Within DFT-r2SCAN, an O atom (neighbours In at 2.03 Å (which has 6 O), In at 2.08 Å (5 O), In at 2.08 Å (6 O)) in amorphous phase of In-Ga-Zn-O with 2:1:3 cation stoichiometry (melt-quench model no. 4, without defects) (remark: not checked against measurements; a learned potential made the glass) is found to have an initial-state O 1s core-level binding energy shift relative to the O average in the defect-free film of -0.52 eV.
An O atom (bonded to 2 In and 1 Ga; 3.54 Å from the defect) at an O vacancy (charge 0; the missing O was bonded to 3 In and 1 Ga; nearest metals In at 2.0 Å, In at 2.1 Å, In at 2.1 Å, Ga at 2.3 Å and Ga at 4.0 Å) in amorphous In-Ga oxide (In:Ga = 2:1) was studied in DFT-r2SCAN (remark: not checked against measurements; a learned potential made the glass; it may ionize in a larger cell; with the core hole its sign may differ), where its initial-state O 1s core-level binding energy shift relative to the O average in the defect-free film equals -0.39 eV and its initial-state oxygen 1s core-electron binding energy minus that of the same atom without the defect equals -0.01 eV.
An O atom (bonded to 3 In; 1.67 Å from the defect) at interstitial H (charge -1; as a hydroxyl; nearest metals In at 2.5 Å, In at 2.6 Å, In at 2.8 Å, In at 2.8 Å and In at 3.0 Å) in am-In2O3 was studied in DFT-r2SCAN (remark: not checked against measurements; a learned potential made the glass; it may ionize in a larger cell; metals trap two of the electrons, and in HSE06 such forms are almost never as stable as charge +1; includes a lasting rearrangement of the glass; without the cell's charged background, about 0.2 eV higher per unit of positive charge; with the core hole its sign may differ), where its initial-state O 1s core-level binding energy shift relative to the O average in the defect-free film equals 0.14 eV and its initial-state oxygen 1s core-electron binding energy minus that of the same atom without the defect equals 0.33 eV.
Within DFT-r2SCAN, an O atom (bonded to 3 In and 1 Zn; 3.82 Å from the defect) at an O vacancy holding one H (charge -1; as H on metal; the missing O was bonded to 1 In and 3 Zn; nearest metals Zn at 1.9 Å, Zn at 2.0 Å, Zn at 2.1 Å, In at 2.2 Å and Zn at 3.1 Å) in amorphous indium zinc oxide with an atomic In:Zn ratio of 1:3 (remark: not checked against measurements; a learned potential made the glass; it may ionize in a larger cell; metals trap two of the electrons, and in HSE06 such forms are almost never as stable as charge +1; without the cell's charged background, about 0.2 eV higher per unit of positive charge; with the core hole its sign may differ) is found to have an initial-state O 1s core-level binding energy shift relative to the O average in the defect-free film of -0.56 eV and an initial-state oxygen 1s core-electron binding energy minus that of the same atom without the defect of -0.19 eV.
Within DFT-r2SCAN, an O atom (bonded to 4 In; 3.00 Å from the defect) at interstitial H (charge -1; as H on metal; nearest metals In at 1.9 Å, In at 1.9 Å, In at 3.1 Å, In at 3.3 Å and Zn at 3.4 Å) in amorphous indium zinc oxide with an atomic In:Zn ratio of 5:1 (remark: not checked against measurements; a learned potential made the glass; usually not the lowest form at this charge; without the cell's charged background, about 0.2 eV higher per unit of positive charge; with the core hole its sign may differ) is found to have an initial-state O 1s core-level binding energy shift relative to the O average in the defect-free film of -0.41 eV and an initial-state oxygen 1s core-electron binding energy minus that of the same atom without the defect of -0.17 eV.
An O atom (neighbours Ga at 1.86 Å (which has 4 O), In at 2.03 Å (4 O), Zn at 2.07 Å (4 O); 2.88 Å from the defect) at an O vacancy (charge +2; the missing O was bonded to 4 In; nearest metals In at 2.2 Å, In at 2.5 Å, In at 2.6 Å, In at 2.7 Å and In at 3.1 Å) in amorphous phase of In-Ga-Zn-O with 3:1:1 cation stoichiometry was studied in DFT-r2SCAN (remark: not checked against measurements; a learned potential made the glass; without the cell's charged background, about 0.2 eV higher per unit of positive charge; with the core hole its sign may differ), where its initial-state O 1s core-level binding energy shift relative to the O average in the defect-free film equals 0.77 eV and its initial-state oxygen 1s core-electron binding energy minus that of the same atom without the defect equals 0.74 eV.
Within DFT-r2SCAN, an O atom (bonded to 1 In and 2 Ga; 2.61 Å from the defect) at an O vacancy holding two H (charge 0; as two H on metals; the missing O was bonded to 3 Ga; nearest metals Ga at 1.9 Å, Ga at 2.3 Å, Ga at 2.7 Å, Ga at 3.0 Å and Ga at 3.3 Å) in amorphous In-Ga oxide (In:Ga = 1:2) (remark: not checked against measurements; a learned potential made the glass; includes a lasting rearrangement of the glass; with the core hole its sign may differ) is found to have an initial-state O 1s core-level binding energy shift relative to the O average in the defect-free film of -0.82 eV and an initial-state oxygen 1s core-electron binding energy minus that of the same atom without the defect of -0.53 eV.
An O atom (bonded to 1 In, 1 Ga and 2 Zn; to 1 Ga and 2 Zn without the defect; 3.92 Å from the defect) at interstitial H (charge -1; as H on metal; nearest metals Zn at 1.7 Å, Zn at 1.8 Å, Zn at 1.9 Å, Zn at 2.4 Å and Ga at 3.1 Å) in amorphous In-Ga-Zn oxide (In:Ga:Zn = 1:3:6) was studied in DFT-r2SCAN (remark: not checked against measurements; a learned potential made the glass; usually not the lowest form at this charge; includes a lasting rearrangement of the glass; without the cell's charged background, about 0.2 eV higher per unit of positive charge; with the core hole its sign may differ), where its initial-state O 1s core-level binding energy shift relative to the O average in the defect-free film equals -0.48 eV and its initial-state oxygen 1s core-electron binding energy minus that of the same atom without the defect equals -0.23 eV.